Bi₂Sb₂SeTe₅ (space group P2/m)
functional: rev-vdW-DF2
enthalpy of mixing ΔH_mix from the P2/m end members Sb₄SeTe₅ and Bi₄SeTe₅: 3.760 meV atom⁻¹